Calculated properties

- HfO2 in Pca21, vacancy of O, on the O site with 4 Hf neighbours at a mean 2.18 Å, net spin 1 μB at charge -1 and 0 μB at charge -2: DD-r2SCAN (2-/-) CTL above the VBM 6.01 eV, (2-/-) CTL below the CBM 0.86 eV